Simulation summary

crystal, symmetry, case, theory, remark, result, lab value
CaPd5, P6/mmm, "Cd substituting for Ca, 1 in 6", PBEsol, -, substitution energy 2.32 eV, -
NbMoS4, Cm, -, PBE, doubtful: it includes the strain energy of another functional's geometry, energy of formation -0.97 eV/atom, -
VSnS4, P2/m, -, HSE06, -, largest spin moment on one atom 1.141 μB, -
trigonal MoWS3Se, P3m1, -, PBE+D3(BJ), -, calculated widest gap near the Fermi level 0.707 eV; calculated gap between filled and empty levels 0.707 eV, -
rhombohedral CsRbI2(11-20) slab, R-3m, film thickness 13.5 Å, PBE, -, surface energy 0.14 J/m2, -
Lu, P63/mmc, "(0001) surface, 16.4 Å film", MS2, -, density of states within about 0.2 eV of the Fermi level 2.108 states/eV per atom, -
GeBiSbTe4, R3m, "sheet, 1 layer", HSEsol, doubtful, ionization energy 5.44 eV, -
MoSSe, P3m1, "sheet, 1 layer", HSE06, doubtful, ionization energy 5.70 eV, -
SrPb2Sn3O6, -, 2D sheet, r2SCAN, doubtful, electron affinity 0.99 eV, -
Hf2ZrS3Se3, Cm, -, PET-OMAD-S+D3(BJ) (machine-learned potential), -, lowest optical phonon at the zone centre (negative if imaginary) 60.81 cm⁻¹, -
zinc blende GaAs(110) slab, -, film thickness 16.0 Å, HSE06@PBE, -, electron affinity 3.74 eV, "electron affinity 4.07 eV (single crystal, (110) face, photoelectric threshold minus gap)"
orthorhombic CuTaS3(001) slab, Pnma, film thickness 11.7 Å, HSE06, -, ionization energy 6.17 eV, -